{"formula": "HgV2P4O14", "sg": "P-1", "case": "biaxially strained by -3% in the (010) plane", "xc": "GGA-PBE", "net magnetization [μ_B/atom]": 0.11}